Computed values

We ran HSE06 hybrid DFT on TiMo5Pt2 (space group P-4m2) (remark: doubtful: it includes the strain energy of another functional's geometry) and found that its formation energy is -0.2 eV per atom.
We ran DFT (PBEsol) on PtSrP (space group P-6m2) and found that its formation energy is -1.1 eV per atom.
We ran HSE06 hybrid DFT on LiGeAs (space group R-3m) (remark: doubtful: it includes the strain energy of another functional's geometry) and found that its formation energy is -0.3 eV per atom.
When Pt₃HfB (space group Pm-3m) is calculated with HSE06 hybrid DFT, the formation energy is -0.6 eV per atom.
We ran DFT-LDA on SnZnAg₂Te₄ (space group I-4) and found that its formation energy is -0.2 eV per atom.
We ran HSE06 hybrid DFT on Zn₂HgTe₃ (space group P3m1) and found that its formation energy is -0.5 eV per atom.
When Al₅PtNbTi (space group Pmm2) is calculated with PET-OMat-S (machine-learned potential), the formation energy is -0.5 eV per atom.
We ran r2SCAN meta-GGA on NbW₃GeSi₇ (space group P4mm) and found that its formation energy is -0.3 eV per atom.